Simulation summary

* KNa2PO3S (space group Cm), neutral missing S atom, 32-atom simulation cell: HSE06 theoretical maximum bandgap in the neighbourhood of the Fermi energy 3.502 eV, theoretical HOMO-LUMO energy gap ΔE_HL 3.502 eV
* Rb2PdH4 (space group I4/mmm): AM05 (remark: doubtful) hole eff. mass (directional harmonic avg.) 7.623 m_e
* Ti3Ir2NiGa3 (space group P-62m): MACE-MPA-0 (machine-learned potential) C44 76.39 GPa, VRH Poisson's ratio 0.307, v_L (polycrystal) 4.830 km/s, transverse sound velocity v_t of the polycrystalline aggregate 2.549 km/s, Debye characteristic temperature from elastic data 345.9 K
* WIr2In (space group P4/mmm), (110)-oriented surface, slab thickness = 8.1 Å: HSE06 (remark: doubtful: it includes the strain energy of another functional's geometry) E_surf 2.42 J/m2
* CaScAu4 (space group P4/mmm): HISS theoretical band-gap energy 0.00 eV
* LiZrPdIn (space group F-43m), In-site Cd, on 1 of 8 sublattice sites: optB88-vdW (remark: doubtful: it includes the strain energy of another functional's geometry) ΔE_sub 0.94 eV
* Fe4TiSi3 (space group P4/mmm), neutral Si on the Ti site, vs. pure elements, 32 atoms/cell: LDA (remark: doubtful: it includes the strain energy of another functional's geometry) defect formation energy 1.02 eV
* BaFe2H6 (space group P6/mmm), (10-11)-oriented surface, slab thickness = 12.3 Å: PBEsol work function Φ 3.57 eV
* half-Heusler TiPtGe, Ti-site Mo, on 1 of 8 sublattice sites: HSE06 theoretical HOMO-LUMO energy gap ΔE_HL 0.662 eV, total magnetic moment per cell 2 Bohr magnetons, largest local magnetic moment (spin contribution) 1.639 Bohr magnetons
* LaSb5O12 (space group R-3m), Sm substituting for La, 1 in 4: DD-RSH-CAM theoretical HOMO-LUMO energy gap ΔE_HL 5.920 eV, total magnetic moment per cell 5 Bohr magnetons, largest local magnetic moment (spin contribution) 4.924 Bohr magnetons
* TiCu3O4 (space group Cm), (010)-oriented surface, slab thickness = 4.4 Å: r²SCAN work function Φ 5.10 eV
* In4Ga3As7 (space group Cm), In-site Hg (site 3 of 4), on 1 of 12 sublattice sites: HSE06 (remark: doubtful) ΔE_sub 1.54 eV
* M-type lutetium orthotantalate (space group C2/c), Ta-site Fe, on 1 of 4 sublattice sites: PBEsol total magnetic moment per cell 3 Bohr magnetons, largest local magnetic moment (spin contribution) 2.169 Bohr magnetons
* SnTiF6 (space group C2/c), neutral interstitial H atom, vs. pure elements, 48 atoms/cell: PBEsol defect formation energy 0.70 eV
* Bi2Te2Se (space group P21/m), (010)-oriented surface, slab thickness = 10.8 Å: SCAN (remark: doubtful: it includes the strain energy of another functional's geometry) E_surf 0.26 J/m2
* InNbO4 (space group P2/c), Al substituting for In, 1 in 4: HSE06 theoretical maximum bandgap in the neighbourhood of the Fermi energy 4.828 eV, theoretical HOMO-LUMO energy gap ΔE_HL 4.828 eV
* TiVNi2Si2Ge2 (space group Fmmm): PBEsol (remark: doubtful: the cell and its end members may not have kept one structure) enthalpy of mixing ΔH_mix from the I4/mmm end members TiVNi2Si4 and TiVNi2Ge4 17.33 meV atom⁻¹
* TiNi5Cu2 (space group I4/mmm), neutral missing Cu atom, vs. pure elements, 32 atoms/cell: LDA (remark: doubtful: it includes the strain energy of another functional's geometry) defect formation energy 1.85 eV
* La2Rh3PtP4 (space group C222), Au substituting for Rh (4-fold site), 1 in 9: PET-OMat-S (machine-learned potential) ΔE_sub 0.70 eV
* L12 Ni3Fe (space group Pm-3m), Al substituting for Fe, 1 in 8: r²SCAN ΔE_sub -1.12 eV
* YCoGa (space group P31m), In substituting for Ga, 1 in 9: HSE06 (remark: doubtful: the cells may differ in a second way, such as a distortion that only some of them made, so their differences needn't come from the stated change) DOS near E_F (about ±0.4 eV) 0.489 states/eV per atom
* gadolinium sesquichloride (Gd2Cl3) (space group C2/m): MGGAC largest local magnetic moment (spin contribution) 6.826 Bohr magnetons; vs observed: Gd2Cl3 (phase not stated): ordered moment 5.5 μB (single crystal, for Gd, Gd1 site (octahedra bases), not saturated at 14.5 K, neutron diffraction)
* Ta5NbCd4 (space group Cmmm): r²SCAN formation energy per atom 0.16 eV per atom
* Pd5SnSi (space group P4/mmm), neutral missing Si atom, 28-atom simulation cell: HSE06 DOS near E_F (about ±0.4 eV) 0.252 states/eV per atom
* GaAl3N2SbAs (space group Cm): AM05 DOS near E_F (about ±0.4 eV) 0.264 states/eV per atom
* monazite-type CaSeO4 (space group P21/c), neutral Ca vacancy, 24-atom cell: r²SCAN theoretical maximum bandgap in the neighbourhood of the Fermi energy 3.260 eV, theoretical HOMO-LUMO energy gap ΔE_HL 0.441 eV
* Ta8CaPd7 (space group Cm), dopants on nearby sites: r²SCAN (remark: doubtful: the average over energy may be far from the value at the Fermi level itself, and can even change the other way) DOS near E_F (about ±0.4 eV) 0.699 states/eV per atom
* pyrite-type platinum dinitride, Pt-site Te, on 1 of 8 sublattice sites: r²SCAN (remark: doubtful) ΔE_sub 4.27 eV
* Ca3Pt4Ga2 (space group C2/m), (001)-oriented surface, slab thickness = 16.9 Å: vdW-DF-cx (remark: doubtful: it includes the strain energy of another functional's geometry) E_surf 1.26 J/m2
* Ca6La3Al2GaN3 (space group C2/m): HSE06 formation energy per atom -0.67 eV per atom
* V6MnCo (space group P4/mmm), neutral interstitial H atom, 32-atom simulation cell: PBEsol DOS near E_F (about ±0.4 eV) 0.842 states/eV per atom
* NbAu2Zn3 (space group P4/mmm), neutral missing Zn atom (next to 8 Au and 4 Zn), 24-atom simulation cell: r²SCAN mean radial displacement of the defect's first coordination shell (positive outward) -0.022 Å, maximum atomic displacement in the host lattice 0.036 Å